Calculated properties

With DFT-HSE06, we obtain for a Si vacancy near the SiO2/4H-SiC interface, with SiO2 on both polar faces (in 4H-SiC at a depth of 6.4 Å from its C-face (000-1) interface with SiO2 (no. 2), 4 C in the site's first shell) (remark: one site in one model; the defect moves or rebonds away from this site; this method missed its lab check) a transition level above valence band of 4H-SiC (+2/+1) of 1.29 eV, a transition level below conduction band of 4H-SiC (+2/+1) of 1.85 eV, a transition level above valence band of amorphous SiO2 (+2/+1) of 3.74 eV, a transition level below conduction band of amorphous SiO2 (+2/+1) of 3.73 eV, a transition level above valence band of 4H-SiC (+1/-1) of 2.10 eV and a transition level below conduction band of 4H-SiC (+1/-1) of 1.04 eV.